Simulation summary

With HISS, we obtain for the (100) surface plane of Pt-Sn compound Pt₅Sn (space group C2/m) (16.7 Å film) an electronic density of states near the Fermi level (within about 0.2 eV) of 0.595 states/eV per atom.
With OFR2, we obtain for YSc₂CuAl₃Ge₂ (space group Amm2) an electronic density of states near the Fermi level (within about 0.2 eV) of 0.472 states/eV per atom.
Calculations on PbIn2O4 (space group Fd-3m) with r2SCAN meta-GGA yield an average volume per atom of 15 Å3/atom.
Calculations on Cu substituting for Ga (site 2 of 2) in beta-Ga2Se3 (space group Cc) (1 in 12) with r2SCAN meta-GGA yield a lattice parameter along the a axis of 6.727 Å, a lattice parameter b of 11.75 Å, a c-axis length of 6.592 Å, a mean distance between the dopant and its 4 nearest neighbours of 2.404 Å and a change in average atomic volume of -1.539 %.
With HSE06 hybrid DFT, we obtain for a neutral Y vacancy in YZnRhGe2 (space group I-4m2) (25-atom cell) an electronic density of states near the Fermi level (within about 0.4 eV) of 0.404 states/eV per atom.
Calculations on Au4C6Se5S (space group P1) with PET-OMAD-S (machine-learned potential) yield a θD from elastic constants of 171.8 K.
With EAM (force field), we obtain for the (110) surface plane of W-Co-Al compound WCo₂Al (space group P4/mmm) (7.6 Å film) a specific surface energy of 1.9 J m⁻².
Calculations on the (001) surface plane of palladium selenide Pd₅Se₄ (space group P2₁/c) (10.8 Å film) with vdW-DF2 yield an electronic density of states near the Fermi level (within about 0.2 eV) of 0.426 states/eV per atom.
With r2SCAN+rVV10, we obtain for a substitutional vanadium impurity at the Ge site in argutite (GeO₂) (1 in 8) a net μ_spin per cell of 1 μ_B and a largest local magnetic moment (spin contribution) of 0.868 μ_B.
With RPA@r2SCAN, we obtain for the chromium carbide Cr₂C (space group I4/mcm) a formation energy per atom of 0.0 eV per atom.
With HSE06 hybrid DFT, we obtain for Zr6C4NO (space group C2/m) an electronic density of states near the Fermi level (within about 0.4 eV) of 0.210 states/eV per atom and an excess enthalpy over a mechanical mixture of C2/m Zr₆C₅O and C2/m Zr₆N₅O of -23.39 meV/atom.
Calculations on the (11-20) surface of RaAs2O6 (space group P-31m) (9.9 Å film) with HSE06 hybrid DFT yield a theoretical energy gap of 4.9 eV.
Calculations on the (101̄1) surface plane of Ca-Mg-Zn compound CaMg₆Zn₆ (space group P6/mmm) (12.6 Å film) with DFT (PBEsol) yield a WF of 3.8 eV.
Calculations on a substitutional W impurity at the Pd site in CdI2-type PdTe₂ (1 in 9) with DFT (PBEsol) (remark: doubtful: a missing or small moment may come from starting with too little spin, or none) yield an electronic density of states near the Fermi level (within about 0.4 eV) of 0.550 states/eV per atom.
With DFT (PBEsol), we obtain for ordered Hg₂NI₀.₂₅Cl₀.₇₅ (space group P3̄m1) a one-third of the trace of the high-frequency dielectric tensor of 5.145 and a n_avg (long-wavelength limit, mean over directions) of 2.268.
With PET-MAD-S 1.6 (machine-learned potential), we obtain for the La-In-Ga compound La₃InGa (space group Fmmm) a formation energy per atom of -0.6 eV per atom.
Calculations on a thin film exposing the (001) face of ordered ScTa₀.₅Nb₀.₅Ge (about 15 Å thick) with HSE06 hybrid DFT yield a WF of 2.5 eV.
With HSE06 hybrid DFT, we obtain for a substitutional Cl impurity at the B site in tungsten boride WB (space group C2/c) (1 in 14) an electronic density of states near the Fermi level (within about 0.4 eV) of 0.282 states/eV per atom.
With r2SCAN meta-GGA, we obtain for the (010) surface plane of Ga₃BNAs₃ (space group Cm) (9.1 Å film) a mean nearest-neighbour (NN) spacing of 2.010 Å, a vertical distance between the film's topmost and bottommost nuclei of 8.416 Å and a shortest interatomic distance of 1.397 Å.
With HSE06 hybrid DFT, we obtain for a substitutional Fe impurity at the Si site (site 3 of 3) in 6H-SiC (1 in 24) a theoretical largest energy gap near the Fermi level of 2.393 eV and a theoretical electronic gap between occupied and empty levels of 2.393 eV. In the lab, undoped SiC (6H, P63mc) shows a band gap of 3.05 eV (approximate).
Calculations on Na₂TeI₆ (space group R3̄) with rVV10 yield an elastic stiffness constant C33 of 23.44 GPa, an elastic stiffness constant C44 of 8.31 GPa, a highest phonon frequency at q = 0 for the cell used in the calculation of 161.9 cm-1 and a Poisson's ratio (Voigt–Reuss–Hill average) of 0.296.
Calculations on a neutral vacant Mo site (site 2 of 3) in vanadium molybdenum nitride V₃Mo₅N₈ (space group P3̄m1) (32-atom cell, from the pure elements) with r2SCAN+SOC yield a defect formation enthalpy ΔHf of 1.0 eV.
Calculations on the Sc-Rh-Ga compound Sc₄Rh₂Ga (space group R3̄m) with DFT-LDA yield an electronic density of states near the Fermi level (within about 0.2 eV) of 0.627 states/eV per atom.
Calculations on the Co-Sn compound CoSn₂ (space group I4/mcm) with TM yield an electronic density of states near the Fermi level (within about 0.4 eV) of 0.526 states/eV per atom.